Simulation summary

- cubic cadmium(II) telluride (CdTe) in F-43m, in shear on (111) along [11-2], other stresses relaxed: r²SCAN interatomic distance of the most elongated Cd-Te neighbor pair at 0% applied shear strain 2.838 Å, interatomic distance of the most elongated Cd-Te neighbor pair at 1.4% applied shear strain 2.839 Å, interatomic distance of the most elongated Cd-Te neighbor pair at 3.5% applied shear strain 2.841 Å, interatomic distance of the most elongated Cd-Te neighbor pair at 7% applied shear strain 2.845 Å, interatomic distance of the most elongated Cd-Te neighbor pair at 10.5% applied shear strain 2.849 Å, interatomic distance of the most elongated Cd-Te neighbor pair at 14% applied shear strain 2.854 Å